First-principles data

formula	system	theory	remark	local cation–anion polar displacement normal to the interface at cation plane 1 [Å]	local cation–anion polar displacement normal to the interface at cation plane 2 [Å]	local cation–anion polar displacement normal to the interface at cation plane 3 [Å]	local cation–anion polar displacement normal to the interface at cation plane 4 [Å]	local cation–anion polar displacement normal to the interface at cation plane 5 [Å]	local cation–anion polar displacement normal to the interface at cation plane 6 [Å]
a shorted capacitor of wurtzite Zn0.67Mg0.33O (0001) between N-ended WN(0001) electrodes	8 cation planes thick, ordered alloy with zigzag chains of the rarer cation, NiAs-type WN strained to fit the film, abrupt single-domain model, planes counted from the interface that the polarization points away from	r2SCAN+rVV10	not checked against measurements; an electrode reconstructed	0.24	0.50	0.57	0.59	0.59	0.59
a shorted capacitor of polar (Pca21) Hf0.5Zr0.5O2 (111) between Ru(0001) electrodes	6 cation planes thick, ordered alloy, hcp Ru strained to fit the film, abrupt single-domain model, polarization counted from cubic fluorite, with Sn in place of all the outermost cations at its top interface, polarized away from the top interface, planes counted from the interface that the polarization points away from	r2SCAN+rVV10	not checked against measurements; the film became distorted at an interface	0.20	0.12	0.14	0.14	0.14	0.19
ferroelectric Pca2_1 HfO2(111) film sandwiched between Ru(0001) electrodes under short-circuit conditions	6 cation planes thick, hcp Ru strained to fit the film, abrupt single-domain model, polarization counted from cubic fluorite, polarized from bottom to top, with one O vacancy just above cation plane 4 from the bottom (by its place in the cubic fluorite), on a site that is threefold in the bulk, one per 45 Å², neutral cell, planes counted from the interface that the polarization points away from	r2SCAN+rVV10	not checked against measurements; the defect may be spread over several sites	0.01	0.03	-0.01	0.13	0.26	0.34
shorted capacitor of tetragonal (P4mm) BaTiO3 (001) on SrO-ended SrRuO3(001) and under TiN(001)	17 cation planes thick, ending in TiO2, cubic perovskite SrRuO3 and rock-salt TiN strained to fit the film, abrupt single-domain model, polarized away from the top interface, reached by spontaneous reversal from the opposite polarity, planes counted from the interface that the polarization points away from	r2SCAN+rVV10	not checked against measurements; the top electrode is strained by up to 6.1%	0.15	0.13	0.15	0.14	0.15	0.13
short-circuited thin-film capacitor of (001)-oriented P4mm KNbO3 contacted by the NbO2 planes of two SrNbO3(001) electrodes	17 cation planes thick, ending in KO, cubic perovskite SrNbO3 strained to fit the film, started as one domain, polarity named as it started, planes counted from the interface that the polarization points away from	r2SCAN+rVV10	not checked against measurements; the film split into two opposed domains, so its polarization and field are only means	0.19	0.19	0.11	0.16	0.09	0.13
shorted capacitor of wurtzite Al0.67Sc0.33N (0001) on Al(111) and under Ru(0001)	8 cation planes thick, ordered alloy with zigzag chains of the rarer cation, fcc Al and hcp Ru strained to fit the film, abrupt single-domain model, polarized away from the top interface, planes counted from the interface that the polarization points away from	r2SCAN+rVV10	not checked against measurements	0.49	0.49	0.49	0.50	0.50	0.49
slab of hexagonal wurtzite ZnO(0001) in contact on both sides with the (0001) surface of short-circuited rhenium electrodes	8 cation planes thick, hcp Re strained to fit the film, single domain, planes counted from the interface that the polarization points away from	r2SCAN+rVV10	not checked against measurements; an interface reacted	1.01	0.65	0.65	0.65	0.64	0.64